| compound | symmetry | system | method | remark | result |
|---|---|---|---|---|---|
| tetragonal Li2LaAlO4 (lithium lanthanum aluminum oxide) | #121 | - | r2SCAN+D3(BJ)-ATM | - | volume per atom 11.1 Å3/atom |
| Cu2IrAg | Pmmm | - | PBEsol | - | intrinsic resistivity at 300 K 16.7 μΩ·cm |
| Li2TlAsI6 | R-3 | +1% uniaxial strain along [0001] | PBEsol | without LO-TO splitting | highest-frequency Γ mode without LO–TO splitting 251 1/cm |
| rhombohedral intermetallic Pt2Cu3 | #166 | - | SevenNet-l3i5 (machine-learned potential) | - | lowest optical-branch frequency at the BZ center (negative for an imaginary mode) 47.44 1/cm |
| tetragonal intermetallic Zr2Al | #140 | - | r²SCAN | without LO-TO splitting | highest-frequency Γ mode without LO–TO splitting 363 1/cm |
| B3 BeS | - | +1.5% equibiaxial strain in (001) | HSE06 | - | theoretical Eg^dir 6.737 eV |
| L10 CoPd | - | - | PBEsol | without LO-TO splitting | highest-frequency Γ mode without LO–TO splitting 236 1/cm |
| α-VIr | Cmmm | +2.4% uniaxial strain along [010], other dimensions held | HSE06 | without LO-TO splitting | highest-frequency Γ mode without LO–TO splitting 381 1/cm |